PBEsol+SOC predicts that the Rh_Nb defect in ilmenite-type lithium metaniobate (1 out of 8) has a net spin moment of the cell of 1.968 μB, a largest spin moment on one atom of 0.968 μB and a largest orbital moment on one atom, in size of 0.234 μB.
GGA-PBEsol predicts that the V_Cl (q = 0) defect in actinium oxychloride [P4/nmm, #129] (24 atoms per supercell) has a net spin moment of the cell of 0.999 μB and a largest spin moment on one atom of 0.030 μB.
GGA-PBEsol gives a neutral In vacancy (site 4 of 4) in In4GaAs5 [Cm] (30-atom cell) (remark: doubtful) a net spin moment of the cell of 0.172 μB and a largest spin moment on one atom of 0.012 μB.
GGA-PBEsol gives the As_O defect (next to 1 Bi and 2 Mg) in MgBi2O4 [C2/m, #12] (1 out of 16) a net spin moment of the cell of 1 μB and a largest spin moment on one atom of 0.389 μB.
DFT-LDA gives the Se_I defect (site 1 of 2) in S4O15I2 [P1, #1] (with 16.7% selenium) a net spin moment of the cell of 1 μB.
r²SCAN+rVV10 gives the Ru_Zr defect in monoclinic zirconium(IV) oxide [P2_1/c, #14] (with 25% ruthenium) a net spin moment of the cell of 2 μB and a largest spin moment on one atom of 1.251 μB.
r²SCAN-L gives the Te_Cl defect (4-fold site) in potassium trichloride [P-1, #2] (1 out of 24) a net spin moment of the cell of 1.004 μB and a largest spin moment on one atom of 0.425 μB.
r²SCAN gives a neutral As vacancy (site 3 of 4) in In7GaP2As6 [Pmm2] (32-atom cell) (remark: doubtful: the moment doesn't fit the electron count, so bands are partly filled on this k-mesh) a net spin moment of the cell of 0.530 μB and a largest spin moment on one atom of 0.061 μB.
r²SCAN+rVV10 predicts that Mn substituting for Pd in Pd2In3 [P-3m1] (1 in 12) has a net spin moment of the cell of 3.822 μB and a largest spin moment on one atom of 3.977 μB.
rSCAN gives a neutral Al vacancy (next to 1 As and 3 P) in Ga2AlP2As [P3m1] (36-atom cell) (remark: doubtful: the moment doesn't fit the electron count, so bands are partly filled on this k-mesh) a net spin moment of the cell of 2.124 μB and a largest spin moment on one atom of 0.227 μB.
r²SCAN predicts that the N_O defect (next to 4 Zn) in ordered Mg0.125Zn0.875O [I-42m, #121] (1 out of 16) (remark: doubtful) has a net spin moment of the cell of 0.333 μB and a largest spin moment on one atom of 0.153 μB.
mBJ predicts that the Se_Cl defect in Rb2LiLuCl6 [Fm-3m, #225] (with 8.33% selenium) has a net spin moment of the cell of 1 μB and a largest spin moment on one atom of 0.609 μB.
r²SCAN gives the Al_i (q = 0) defect in CsH4AlO2F4 [C2/c, #15] (24 atoms per supercell) a net spin moment of the cell of 1 μB.
GGA-PBEsol predicts that Cu substituting for Ni in Rb2CdNiF6 [Fm-3m] (1 in 4) (remark: not the ground state; doubtful) has a net spin moment of the cell of 5 μB and a largest spin moment on one atom of 1.637 μB.
MS-PBEl predicts that C substituting for N in Sr4N2BrI [R-3m] (1 in 8) has a net spin moment of the cell of 1 μB.
r²SCAN predicts that the V_Cd (q = 0) defect (site 5 of 5) in Cd5ZnS6 [Pm, #6] (24 atoms per supercell) (remark: doubtful: the moment doesn't fit the electron count, so bands are partly filled on this k-mesh) has a net spin moment of the cell of 1.859 μB and a largest spin moment on one atom of 0.349 μB.